Q: What does DFT (r2SCAN) give for Na2Li2B2O5 in Cmcm?
A: The electron effective mass m$_e$* along the a direction is 0.40 mₑ, the electron effective mass along c is 0.70 mₑ and the electron mass parallel to the b-axis is 0.75 mₑ.